Calculated properties

We ran HSE06-D3(BJ)//r2SCAN+rVV10 on an inhibitor layer of aniline (bound by aniline → aniline*) on non-crystalline Al2O3 with an areal fluorine density of 7.2 atoms nm⁻² (1.11 nm² cell) (remark: r2SCAN+rVV10 missed its lab check on layers' densities and losses; one more molecule would fit; one patch of a glass that a learned potential made; the slab has a lower form) and found that its incremental reaction energy per molecule from 0 to 0.9 molecules per nm² is -2.12 eV and its incremental reaction energy per molecule from 0.9 to 1.8 molecules per nm² is -1.27 eV.
When an inhibitor layer of butylphosphonic acid (bound by BuPO3H2 → PC4H10O3* + ½ H2) on clean (111) surface of copper (1.48 nm² cell) is calculated with optB88-vdW//r2SCAN+rVV10 (remark: r2SCAN+rVV10 missed its lab check on layers' densities and losses), the incremental reaction energy per molecule from 0 to 0.7 molecules per nm² is -1.19 eV, the incremental reaction energy per molecule from 0.7 to 1.3 molecules per nm² is -1.69 eV, the incremental reaction energy per molecule from 1.3 to 2 molecules per nm² is -2.14 eV, the incremental reaction energy per molecule from 2 to 2.7 molecules per nm² is -1.85 eV, the incremental reaction energy per molecule from 2.7 to 3.4 molecules per nm² is -1.75 eV and the incremental reaction energy per molecule from 3.4 to 4 molecules per nm² is -1.70 eV.
We ran RPBE//r2SCAN+rVV10 on an inhibitor layer of HCOOH (bound by HCOOH → CHO2* + ½ H2) on bare W(110) (1.48 nm² cell) (remark: r2SCAN+rVV10 missed its lab check on layers' densities and losses; its electronic state is in doubt; the full layer is bonded otherwise than a lone molecule) and found that its incremental reaction energy per molecule from 6.7 to 7.4 molecules per nm² is 0.18 eV and its incremental reaction energy per molecule from 7.4 to 8.1 molecules per nm² is 0.71 eV.
We ran HSE06-D3(BJ)//r2SCAN+rVV10 on an inhibitor layer of 1,3-diisopropylimidazol-2-ylidene (bound by IiPr + H* → C9H17N2*) on methylated amorphous SiO2 (a model of SiOCH), with 2.8 Si-CH3 and 1.4 OH per nm² (1.45 nm² cell) (remark: r2SCAN+rVV10 missed its lab check on layers' densities and losses; one more molecule would fit; one patch of a glass that a learned potential made; the slab may have a lower form) and found that its incremental reaction energy per molecule from 0 to 0.7 molecules per nm² is -1.64 eV and its incremental reaction energy per molecule from 0.7 to 1.4 molecules per nm² is -0.93 eV.
We ran optB88-vdW//r2SCAN+rVV10 on an inhibitor layer of 3-hexyne (bound by hexyne + H* → C6H11*) on amorphous HfO2 with 6.7 OH per nm² (1.19 nm² cell) (remark: r2SCAN+rVV10 missed its lab check on layers' densities and losses; one patch of a glass that a learned potential made; this layer may not form) and found that its incremental reaction energy per molecule from 0 to 0.8 molecules per nm² is -1.89 eV, its incremental reaction energy per molecule from 0.8 to 1.7 molecules per nm² is -1.85 eV, its incremental reaction energy per molecule from 1.7 to 2.5 molecules per nm² is -1.81 eV and its incremental reaction energy per molecule from 2.5 to 3.3 molecules per nm² is -1.27 eV.